Computed values

With r2SCAN+rVV10//rev-vdW-DF2, we obtain for an adlayer of iPr-amd on Al/Cu-terminated θ-CuAl2(101) (1.88 nm² cell, iPr-amd: N,N'-diisopropylacetamidinate) (remark: not checked against measurements; the surface itself rearranges; at best metastable in rev-vdW-DF2; may be far too high, as forms that rebuild the surface were set aside) an adlayer formation energy per adsorbate at 2.7 nm⁻², from CH4(g), NH3(g) and H2(g) of 7.54 eV.
With r2SCAN+rVV10//rev-vdW-DF2, we obtain for BH adlayer on the Rh(100) surface (1.16 nm² cell) an average formation energy per adsorbed species at 0.9 per square nanometre, relative to BH3 and H2 in the gas phase of -2.75 eV, an average formation energy per adsorbed species at 2.6 per square nanometre, relative to BH3 and H2 in the gas phase of -2.71 eV, an average formation energy per adsorbed species at 5.2 per square nanometre, relative to BH3 and H2 in the gas phase of -2.62 eV, an average formation energy per adsorbed species at 7.7 per square nanometre, relative to BH3 and H2 in the gas phase of -2.52 eV, an average formation energy per adsorbed species at 10.3 per square nanometre, relative to BH3 and H2 in the gas phase of -2.39 eV and an average formation energy per adsorbed species at 13.8 per square nanometre, relative to BH3 and H2 in the gas phase of -2.23 eV.
With rev-vdW-DF2, we obtain for an adlayer of hfac on Al/Cu-terminated η2-CuAl(001) (axes b < c < a) (1.48 nm² cell, hfac: hexafluoroacetylacetonate) (remark: not checked against measurements; at best metastable in rev-vdW-DF2; a forced packing, past saturation) a ⟨ΔE_f⟩ per adsorbate at 3.4 nm⁻² vs. H2O(g), CH4(g), HF(g), H2(g) of 7.98 eV.